First-principles data

## wurtzite AlN (P63mc), B on Al's site next to Ge on Al's site, charge +1
r²SCAN results
remark: such values missed their lab check
ΔEB(N 1s) w.r.t. perfect bulk (initial-state approx., 1 atom, 1.0 Å from defect center): 1.66 eV
ΔEB(N 1s) w.r.t. perfect bulk (initial-state approx., 1 atom, 2.1 Å from defect center): 1.23 eV
N 1s core-electron binding energy shift ΔCEBE referenced to defect-free bulk (initial-state model, mean of 2 atoms at a distance of 2.2 Å from the defect centre): 0.90 eV
N 1s binding energy shift from the defect-free crystal in the initial-state approximation, for one atom 3.0 Å from the defect centre (lower value of 2 site types at this distance): 0.78 eV
mean N 1s BE shift vs. defect-free bulk in the initial-state approximation (2 atoms 3.0 Å from the defect centre, higher-valued of 2 groups at this distance): 1.37 eV

## single layer of Ga2Se3 adopting an α-In2Se3-type lattice, in a form with both metals fourfold, on the polar form's lattice
r²SCAN results
remark: not checked against measurements
energy relative to the polar form: 16.10 meV per 5-atom cell

## beta-Si3N4, point defect Hg_Si, charge 0, spin 1, about Cs symmetry, nucleus: Si with 4 N at 1.71 to 1.74 Å, 4.19 Å from the atom with the most spin, mean of 2 alike
HSE06 results
remark: the isotropic part lacks core polarization
smallest-magnitude principal value of the ²⁹Si hyperfine tensor: 11.4 MHz
²⁹Si A-tensor principal component of second-largest magnitude: 12.1 MHz
largest-magnitude principal value of the ²⁹Si hyperfine tensor: 12.5 MHz

## ordered Hf0.5Zr0.5O2 (Pc), H_i–Al_Zr pair, net spin moment: 1 μB for charge -1, 0 μB for charge -2, metastable defect configuration for charge -1
r²SCAN results
remark: one charge is never the lowest (negative U); this method missed its lab check
(2-/-) level relative to the valence band maximum: 1.77 eV
(2-/-) level's depth below the conduction band minimum: 2.69 eV

## a shorted capacitor of wurtzite Al0.67Sc0.33N (0001) between Ni(111) electrodes, 8 cation planes thick, ordered alloy with zigzag chains of the rarer cation, fcc Ni strained to fit the film, abrupt single-domain model, at the interface that the polarization points toward
r²SCAN+rVV10 results
remark: not checked against measurements
interfacial Sc–Ni contact density (Sc in the film, Ni in the electrode): 16.9 per nm²
d_min(Sc_film–Ni_electrode): 2.56 Å
average Sc(film)–Ni(electrode) contact distance: 3.04 Å

## adsorbed IrCl(CO)3 on Ir(111) with preadsorbed O at 7.8 atoms/nm², surface cell area 1.03 nm²
optB88-vdW//rev-vdW-DF2 results
remark: the same calculation in rev-vdW-DF2 missed its lab check on clean surfaces; it may split as it lands
shift in adsorption energy vs. the clean surface (positive if weaker): 1.36 eV

## thulium-doped ZrO2, antipolar orthorhombic phase (Pbca), 18.8% of cation sites doped, 4.69% of oxygen sites vacant as compensation, zero stress, one Zr26Tm6O61 special quasirandom structure (SQS)
r²SCAN+rVV10 results
remark: not checked against measurements; a more distorted form of the stress-free antipolar phase is lower
shortest edge length of the pseudo-cubic unit cell: 5.124 Å
second-longest pseudocubic lattice parameter: 5.130 Å
largest pseudocubic lattice parameter: 5.236 Å

## monoclinic ZnGaInO4 (P2/m), O_i–W_In pair, ordered cation arrangement, at the In site with 6 O nearest neighbours, mean distance 2.19 Å, net magnetization 0 μB in charge state +3 and 1 μB in charge state +2, metastable structure in charge state +3
HSE06 results
remark: a lower electronic state was found; one charge is never the lowest (negative U); such values missed their lab check
E_rel (q = +3, from the q = +2 geometry): 3.02 eV
Huang-Rhys parameter for charge state +3, from the relaxed geometry of charge state +2: 81
1D effective phonon energy ħΩ, charge +3, +3/+2 CCD: 36 meV
E_rel (q = +2, from the q = +3 geometry): 1.31 eV
Huang-Rhys parameter for charge state +2, from the relaxed geometry of charge state +3: 41
1D effective phonon energy ħΩ, charge +2, +3/+2 CCD: 28 meV